{"formula": "gas-phase ion-pair process e⁻ + AlH2(CF3) → AlH2⁺ + CF3⁻ + e⁻", "xc": "CCSD(T)//ωB97X-D3(BJ)", "remark": "not checked against measurements", "thermochemical threshold energy at 0 K [eV]": 8.76}
{"formula": "Si(100)-(2×1), with one H on each dimer atom", "case": "etch step (*Si)2(*SiH)SiF + HF(g) → (*Si)2SiF2 + *SiH2 (HF breaking the Si-Si dimer bond; biaxially strained by -2%), 1.14 nm² cell", "xc": "r2SCAN+rVV10", "remark": "this method missed its lab check on barriers", "activation barrier (from the adsorbed state) [eV]": 1.47, "transition-state energy (relative to the separated reactants) [eV]": 1.09, "reverse barrier [eV]": 2.61}
{"formula": "gas-phase reaction Si(CH3)3(N(CH3)2) + SiCl(OSiH3)3 → SiCl(CH3)3 + Si(OSiH3)3(N(CH3)2)", "case": "second reactant: a molecular model of a chloride; surface modeled: silica", "xc": "r2SCAN-D4//ωB97X-D3(BJ)", "remark": "not checked against measurements; part of the path wasn't followed, so the barrier may be higher", "activation enthalpy at 298 K (from separated reactants, singlet path) [kJ/mol]": 95.3}
{"formula": "pristine W(110)", "case": "reaction AlMe2(OiPr) → AlC4H10O* + CH3* (AlMe2(OiPr) = isopropoxodimethylaluminium) at a full inhibitor layer of acetylacetone (enol) (bound by Hacac → C5H7O2* + ½ H2; 2.7 per nm²), 1.48 nm² supercell", "xc": "optB88-vdW//r2SCAN+rVV10", "remark": "not checked against measurements", "reaction energy (from the separated reactants to the adsorbed products) [eV]": 0.03}
{"formula": "pristine (100) face of TiN", "case": "ordered monolayer of the phosphonic acid C12H27O3P (R-PO(OH)2 → RPO3H* + ½ H2, R = dodecyl), 3.74 molecules per square nanometre, with 1 in the computational cell", "xc": "r2SCAN+rVV10 on rev-vdW-DF2 geometries", "remark": "not checked against measurements", "reaction energy per molecule (from the uncoated surface and the gas, negative if favourable) [eV]": -4.32, "work function of the uncoated surface [eV]": 2.80}
{"formula": "a rearranged form of fluorinated β-Ga2O3(010), with terminal F and bridging F, after replacing 2.2 O per nm² by 2 F each", "case": "1.37 nm² cell", "xc": "HSE06//r2SCAN+rVV10", "remark": "a rebuilt layer, which a real surface needn't reach", "highest occupied level of the slab's upper half (relative to vacuum) [eV]": -10.70, "lowest unoccupied level of the slab's upper half (relative to vacuum) [eV]": -5.24}
{"formula": "θ-Al2O3", "sg": "C2/m", "case": "Ga on Al's site next to a vacancy of Al, in the lowest form on its migration path", "xc": "DFT-PBEsol", "remark": "a rival form or path lies close; not checked against measurements", "lowest principal value of the elastic dipole (positive if it expands the crystal) (charge -3, Fermi level at the valence band top) [eV]": -5.6, "middle principal value of the elastic dipole (positive if it expands the crystal) (charge -3, Fermi level at the valence band top) [eV]": 9.1, "highest principal value of the elastic dipole (positive if it expands the crystal) (charge -3, Fermi level at the valence band top) [eV]": 12.2}
{"formula": "gas-phase dissociative ionization e⁻ + AlCl2(NMe2) → AlCl(NMe2)⁺ + Cl + 2 e⁻", "xc": "ωB97M-V//ωB97X-D3(BJ)", "remark": "not checked against measurements", "thermochemical threshold energy at 0 K [eV]": 12.18}
{"formula": "gaseous CrO2F2", "case": "name: difluorodioxochromium", "xc": "ωB97M-V//ωB97X-D3(BJ)", "remark": "not checked against measurements; unsure, as CCSD(T) disagrees; the double hybrid and the other functionals disagree; spin-contaminated", "vertical ionization energy [eV]": 12.87, "adiabatic ionization energy [eV]": 12.44}
{"formula": "SiO2 (amorphous)", "case": "reaction Si-O + HBr → Si-Br + H-O of one molecule with one Si-O bond, lowest among the bonds of this kind examined", "xc": "r2SCAN on r2SCAN+rVV10 geometries", "remark": "the same calculation in r2SCAN+rVV10 missed its lab check on reaction energies; a learned potential made the glass", "reaction energy (from the free gas and the empty glass, negative if favourable) [eV]": -0.01}
{"formula": "InP (F-43m) with Se on 3.12% of the P sites (6.1×10²⁰ cm⁻³)", "case": "periodic array of neutral dopants, at the undoped r2SCAN+rVV10 lattice", "xc": "DFT-r2SCAN", "remark": "the same calculation in HSE06 missed its lab check", "change from spin-orbit coupling in the optical effective mass (undoped host with as many electrons in rigid bands) [%]": 1}
{"formula": "gallium(III) arsenide (GaAs)", "case": "Ga vacancy defect, charge -2, spin 1/2, about C3v symmetry, nucleus: Ga with 4 As at 2.45 to 2.46 Å, 4.73 Å from the atom with the most spin, mean of 3 alike", "xc": "PBEsol on HSE06 geometries", "remark": "sensitive to the k-mesh; the isotropic part lacks core polarization", "isotropic ⁶⁹Ga hyperfine coupling a [MHz]": -8.58, "axial ⁶⁹Ga hyperfine coupling b (A∥ = a + 2b) [MHz]": -0.26}
{"formula": "gaseous PI", "case": "name: phosphorus monoiodide", "xc": "ωB97M-V//ωB97X-D3(BJ)", "P 3p share of the extra electron's orbital in the relaxed anion [%]": 90, "I 5p share of the extra electron's orbital in the relaxed anion [%]": 9, "root-mean-square radius of the extra electron's orbital in the relaxed anion [Å]": 1.8}
{"formula": "the gas-phase ion-pair formation e⁻ + ZrF(OH)3 → ZrF(OH)2⁺ + OH⁻ + e⁻", "xc": "PBE0-D3(BJ)//ωB97X-D3(BJ)", "remark": "not checked against measurements", "thermochemical threshold energy at 0 K [eV]": 10.51}
{"formula": "gaseous ZrCpF", "case": "name: (cyclopentadienyl)fluorozirconium", "xc": "ωB97M-V//ωB97X-D3(BJ)", "remark": "a ground state's spin is unsure", "Zr 4d share of the extra electron's orbital in the relaxed anion [%]": 81, "C 2p share of the extra electron's orbital in the relaxed anion [%]": 11, "Zr 5s share of the extra electron's orbital in the relaxed anion [%]": 4, "root-mean-square radius of the extra electron's orbital in the relaxed anion [Å]": 1.8}
{"formula": "disilicon dinitride oxide (Si2N2O)", "sg": "Cmc21, #36", "case": "pair made of an O vacancy defect and interstitial H, charge -2, spin 1/2, about C1 symmetry, nucleus: Si with 1 H at 1.56 Å, 3 N at 1.89 to 2.03 Å and 1 Si at 2.29 Å, with the most spin", "xc": "DD-PBE0 on HSE06 geometries", "net spin on the atom (in its Voronoi cell) [electrons]": 0.317}
{"formula": "layered hexagonal AlN alloyed with Zn and V (16.7% and 8.33% of the cation sublattice, respectively), flat layers imposed", "case": "0 GPa, Al36Zn8V4N48 quasirandom supercell, single configuration", "xc": "DFT-r2SCAN", "remark": "the same calculation in HSE06 missed its lab check; a structure wasn't relaxed in its final electronic state; a structure has almost no gap, so the k-mesh may be too coarse", "calculated band gap (counting any defect levels) [eV]": 0.00}
{"formula": "thermal ALD of NiAl on Al/Ni-terminated NiAl(110) from Ni(Me-amd)2, then AlI3, then H2", "case": "doses: 10 Pa for 2 s then 100 Pa for 10 s then 100 Pa for 10 s, with 5 s purges, Me-amd: N,N'-dimethylacetamidinate", "xc": "a mean-field microkinetic model on r2SCAN+rVV10//rev-vdW-DF2 (worse than guessing on published processes)", "remark": "this model missed its lab check; growth from the precursor alone may be false; the precursor already loosens a ligand as it lands; the model has no sink for the precursor's carbon, so any that stays limits growth; self-limited growth, off the film's composition, with solid AlN favoured", "net Al growth per cycle (300 °C) [atoms/nm²]": 0.29, "net Ni growth per cycle (300 °C) [atoms/nm²]": 3.1}
{"formula": "cyclo[C(CHCH2)CHCHCHCH] adsorbed on Rh(111)", "xc": "optB88-vdW//rev-vdW-DF2", "remark": "the same calculation in rev-vdW-DF2 missed its lab check", "formation energy (against CH4(g) and H2(g)) [eV]": 5.14}
{"formula": "perovskite SrTiO3 with 4 Sr replaced by Ca in a supercell of 8 formula units", "case": "one quasi-random cell, (001) film at -2% biaxial strain, space group P42mc, pseudocubic axes a ≤ b, single domain at 0 K and fixed strain", "xc": "DFT-PBEsol", "remark": "the same calculation in r2SCAN+rVV10 missed its lab check; the perovskite cell's tilts and polarity may come from its cation order; for one orientation of the dopants; the cell is polar, so this may be a frozen ferroelectric's response; omits the quantum motion that keeps real SrTiO3 non-polar", "permittivity between fields of ±1 MV/cm (normal to the film)": 34.0, "polarization induced by 1 MV/cm (normal to the film, in the stiffer sense) [μC/cm²]": 2.89, "energy density stored at 1 MV/cm (normal to the film, in the stiffer sense) [J/cm³]": 1.43}
{"formula": "beta-trisilicon tetranitride", "case": "pair made of a B substitutional on Si and a P substitutional on Si, charge +1, spin 1/2, about C1 symmetry, nucleus: N with 3 Si at 1.74 Å, 2.83 Å from the atom with the most spin", "xc": "DFT-HSE06", "isotropic ¹⁴N hyperfine coupling a [MHz]": 5.82, "axial ¹⁴N hyperfine coupling b (A∥ = a + 2b) [MHz]": 4.98, "quadrupole coupling eQVzz/h of ¹⁴N [MHz]": -1.47, "field-gradient asymmetry η": 0.05, "net spin on the atom (in its Voronoi cell) [electrons]": 0.086, "net s spin on the atom (in its PAW sphere) [electrons]": 0.003}
{"formula": "OH-covered Cu2O(100) (5.6 bridging OH per nm²), a model for native Cu oxide", "case": "reaction O-H* + HfCl4 → O-HfCl3* + HCl at a full inhibitor layer of (dimethylamino)trimethylsilane (bound by SiMe3(NMe2) + H* → SiC3H9* + C2H7N; 2.8 per nm²), cell footprint 1.43 nm², gas pressure set to 10 Pa", "xc": "transition-state theory on rev-vdW-DF2//r2SCAN+rVV10", "remark": "not checked against measurements; from a constrained structure, not a true saddle; the products lie above the transition state; the separated products may be too high; with estimated vibrations", "log10 of the net rate per site in s⁻¹, ignoring competing reactions (150 °C)": -18.4, "log10 of the net rate per site in s⁻¹, ignoring competing reactions (250 °C)": -14.5, "log10 of the net rate per site in s⁻¹, ignoring competing reactions (350 °C)": -11.9}
{"formula": "gaseous Hf(vinyl)4", "case": "name: tetravinylhafnium", "xc": "binary-encounter-Bethe (BEB) theory on Hartree-Fock orbitals with an ωB97M-V threshold", "remark": "not checked against measurements; Hartree-Fock's electronic state may differ from DFT's", "peak total electron-impact ionization cross section [Å²]": 24.0, "electron energy at the peak of the ionization cross section [eV]": 70}
{"formula": "W at the (11-21)[1-100] symmetric tilt grain boundary in hcp Ru", "case": "substituting on the most compressed Ru site, one solute atom per 0.84 nm²", "xc": "DFT-r2SCAN", "remark": "this method missed its lab check", "segregation energy from a substitutional site in bulk Ru (negative if bound) [eV]": -0.05}
{"formula": "the reaction TiCpCl2* → TiCpCl* + Cl* on Al-terminated Al3Ti(110)", "xc": "harmonic transition-state theory on r2SCAN+rVV10//rev-vdW-DF2", "remark": "the same calculation in rev-vdW-DF2 missed its lab check on barriers; may include the slab's own magnetism", "log10 of the forward rate constant in s⁻¹ (200 °C)": 9.6, "log10 of the forward rate constant in s⁻¹ (300 °C)": 10.2, "log10 of the forward rate constant in s⁻¹ (400 °C)": 10.6, "log10 of the backward rate constant in s⁻¹ (300 °C, per site at unit coverages)": 12.8}
{"formula": "bare TiO2 anatase (101) surface", "case": "Hf atom (in Cl2Hf; bonded to 2 Cl, and to 4 O of the surface) of the adsorbed product of the step HfCl3* → HfCl2* + Cl* (earlier: HfCl4 dissociates at its bond to Cl), 0.86 nm⁻² coverage", "xc": "HSE06 ΔSCF on r2SCAN+rVV10 geometries", "remark": "not checked against measurements; the product may have lower forms; less sure for a transition metal in a compound", "core-level Hf 4f7/2 binding-energy shift (relative to Hf bonded to 4 Cl in gaseous HfCl4) [eV]": -1.98}
{"formula": "gas-phase DEA channel S(OH)2 + e⁻ → S(OH) + OH⁻", "xc": "PBE0-D3(BJ)//ωB97X-D3(BJ)", "remark": "not checked against measurements", "thermochemical threshold energy at 0 K [eV]": 1.49}
{"formula": "an extra Al atom in hydrogenated amorphous silicon carbonitride (SiCN:H) with 21% H", "case": "Fermi level at mid-gap", "xc": "DFT-r2SCAN", "remark": "not checked against measurements; the glass is a bond-switching model; no lower charge was tried; the guest binds to a flaw of the glass in some cells; an electronic state is unsure", "most stable charge state [e]": 0.00}
{"formula": "gas-phase dissociative ionization e⁻ + InMe(OMe)2 → In(OMe)2 + CH3⁺ + 2 e⁻", "xc": "B2GP-PLYP-D3(BJ)//ωB97X-D3(BJ)", "remark": "not checked against measurements", "thermochemical threshold energy at 0 K [eV]": 12.31}
{"formula": "[SnCl(H2O)5]³⁺ in aqueous solution", "case": "octahedral, S = 0", "xc": "B3LYP-D4/C-PCM with no outer waters", "highest harmonic wavenumber [cm-1]": 3727}
{"formula": "Re at the Σ9 (221)[1-10] symmetric tilt grain boundary in bcc Mo", "case": "substituting for Mo 0.8 Å from the boundary plane, one solute atom per 0.89 nm²", "xc": "DFT-r2SCAN", "remark": "this method missed its lab check", "segregation energy from a substitutional site in bulk Mo (negative if bound) [eV]": -0.45}
{"formula": "copper (Cu)", "sg": "Fm-3m, #225", "case": "cleavage along a (111) plane doped with In at Cu sites, In areal density 4.52 nm⁻², i.e. 1 per 4 in-plane primitive cells, uncharged cell, interlayer spacing 2.06 Å at the cut", "xc": "DFT-r2SCAN", "remark": "not checked against measurements", "relaxed work of separation (both faces together) [J/m²]": 2.17}